Computed values

r2SCAN+D3(BJ)-ATM+SOC gives CdHg4Se2STe2 (space group Cm) (remark: doubtful: it includes the strain energy of another functional's geometry) an energy of mixing from CdHg4Se3Te2 and CdHg4S3Te2 in the Cm structure of 2.572 meV/atom.